{"compound": "La₂BiS", "space_group": "P6₃/mmc, hexagonal", "method": "DFT (r2SCAN)", "G [GPa]": 34, "modulus of elasticity [GPa]": 87}
{"compound": "BaNiTiO₄", "space_group": "Fmm2, orthorhombic", "method": "r2SCAN+U", "calculated energy band gap [eV]": 1.5}